DFT results

cubic HfPo [F-43m, #216] was studied in r2SCAN (remark: doubtful), where its ⟨v_F⟩ equals 2.373 10⁵ m/s.
trigonal copper(I) selenide [P-3m1, #164] was studied in LDA (remark: doubtful), where its ⟨v_F⟩ equals 5.057 10⁵ m/s.
orthorhombic Ba2ZnGa [Imm2, #44] was studied in LDA, where its ⟨v_F⟩ equals 3.868 10⁵ m/s.
tetragonal MgAg2Sn [P4/mmm, #123] was studied in LDA (remark: doubtful), where its ⟨v_F⟩ equals 10.22 10⁵ m/s.
Within HSE06, tetragonal CaIn2Bi [P4/mmm, #123] (remark: doubtful) is found to have a ⟨v_F⟩ of 7.840 10⁵ m/s.
Ni3Ga [I4/mmm] (+1.5% uniaxial strain along [110], other dimensions held) was studied in AM05, where its ⟨v_F⟩ equals 1.808 10⁵ m/s.
B19 VPt (+2.4% strain applied along the [100] axis) was studied in r2SCAN, where its ⟨v_F⟩ equals 3.181 10⁵ m/s and its uniaxial normal stress (compression negative) equals 8.158 GPa.
YGa2Sb [P4/mmm] was studied in HSE06 (remark: doubtful), where its ⟨v_F⟩ equals 8.224 10⁵ m/s.